Calculated properties

## gas-phase DEA reaction SnO2 + e⁻ → SnO⁻ + O
PBE0-D3(BJ)//ωB97X-D3(BJ) results
remark: not checked against measurements
thermochemical threshold at 0 K: 1.63 eV

## gas-phase dissociative ionization e⁻ + CH2C≡CH → C2H⁺ + CH2 + 2 e⁻, parent molecule: propargyl radical
PBE0-D3(BJ)//ωB97X-D3(BJ) results
remark: not checked against measurements
thermochemical threshold at 0 K: 17.86 eV

## gas-phase dissociative ionization e⁻ + Zr(NMe2)2(OH) → Zr(NMe2)(OH)⁺ + NMe2 + 2 e⁻
ωB97M-V//ωB97X-D3(BJ) results
remark: not checked against measurements
thermochemical threshold at 0 K: 9.57 eV

## the gas-phase ion-pair formation e⁻ + CF3CO → CF3⁻ + CO⁺ + e⁻, parent molecule: trifluoroacetyl radical
r²SCAN-D4//ωB97X-D3(BJ) results
remark: not checked against measurements
thermochemical threshold at 0 K: 12.77 eV